Crystal, Space group, System, Theory, Surface energy σ [J m⁻²]
HfNi2Sb, P63/mmc, "(10-10) surface, 3.6 Å film", DFT (PBEsol), 2.40